Simulation summary

Task: estimate the LDA result for HfWO5 in No. 107 (remark: doubtful: it includes the strain energy of another functional's geometry).
Answer: enthalpy of formation -2.9 eV/atom

Q: What does Stillinger-Weber (force field) give for ordered Hg0.5Zn0.5S in No. 186?
A: The atomic volume is 22 Å³ per atom.

Task: estimate the r2SCAN+SOC result for GeSiCSn in No. 8.
Answer: DOS within ~0.2 eV of EF 0.260 states/eV per atom

Q: What does PBEsol give for VWN2 in No. 44 (-1% biaxial strain in the (010) plane)?
A: The lattice parameter a is 2.774 angstrom, the cell parameter along the b axis is 5.498 angstrom, the c lattice constant is 4.784 angstrom, the density ρ is 11.96 g/cc, the average nearest-neighbour interatomic distance is 2.103 angstrom and the minimum first-shell distance around N is 2.101 angstrom.

Task: estimate the LDA result for PbZrO3 (PZO) in No. 38.
Answer: theoretical Eg 2.6 eV

Q: What does PBE give for TiSi3C3Sn in No. 156?
A: The enthalpy of formation is 0.3 eV/atom.

Q: What does PET-OMat-S (machine-learned potential) give for Ag2Pb in Fm-3m (remark: without LO-TO splitting)?
A: The maximum zone-center phonon frequency (no LO-TO splitting) is 111 1/cm.

Task: estimate the PBEsol result for TiIrO3 in No. 161 (at 5 GPa).
Answer: atomic volume 10 Å³ per atom